| crystal | space group | system | theory | IP [eV] |
|---|---|---|---|---|
| silver indium hafnium sulfide (AgInHfS3) | Cmcm | (010)-oriented surface, 7.5 Å thick film | PBEsol | 4.69 |